DFT results

Calculations on C1 Hf1 Ti2 (space group Cmmm, no. 65) with PET-OMAD-S (machine-learned potential) yield a lowest zone-center optical phonon frequency (negative if imaginary) of 143.7 cm⁻¹.

Calculations on As1 Cs2 P1 Sr2 (space group P4mm, no. 99) with DFT-LDA yield an atomic volume of 36.9 Å3/atom.

Calculations on Mg3 O8 Ti2 Zn1 (space group R-3m, no. 166) with r2SCAN+D3(BJ) yield a direction-averaged hole mass m_h (harmonic mean) of 1.524 m₀.

With DFT (PBEsol), we obtain for Cd1 In3 Mg2 Sc6 (space group C2/m, no. 12) (+2.4% biaxial strain in the (100) plane) a density of states N(E) averaged over approximately E_F ± 0.4 eV of 0.884 states/eV per atom, an energy relative to the unstrained structure of 6.217 meV per atom and an average in-plane stress (σ_xx + σ_yy)/2 (tensile > 0) of 1.284 GPa.

With MACE-MPA-0 (machine-learned potential), we obtain for Ir1 Mo1 Ni1 W1 (space group Fmmm, no. 69) a compression modulus of 293 GPa.

Calculations on As2 Cs1 Cu3 K2 (space group R-3m, no. 166) (at 2 GPa) with B3LYP yield an atomic volume of 26.2 Å3/atom.

With HSE06 hybrid DFT, we obtain for Ga1 Hf3 Ni6 Zn2 (space group Immm, no. 71) a theoretical bandgap of 0.00 eV.

With PET-OMat-S (machine-learned potential), we obtain for Co1 Si2 Zr2 (space group C2/m, no. 12) (-3% uniaxial strain along [100]) an energy relative to the unstrained structure of 10.07 meV per atom and a stress along the uniaxial loading direction (positive for tension) of -6.866 GPa.

With DFT (PBEsol), we obtain for Cd1 La1 Mg1 Sc1 (space group F-43m, no. 216) (+2% uniaxial strain along [100]) a lowest zone-center optical phonon frequency (negative if imaginary) of 95.96 cm⁻¹.

With BEEF-vdW, we obtain for Ag2 Al3 Cu1 (space group Pm, no. 6) an atomic volume of 16.2 Å3/atom.

With PET-MAD-S 1.6 (machine-learned potential), we obtain for Nb2 Zr1 (space group Cmcm, no. 63) a compression modulus of 105 GPa.

Calculations on Na2Pt2P2S7O (space group Cm) with WC yield a direction-averaged hole mass m_h (harmonic mean) of 1.532 m₀.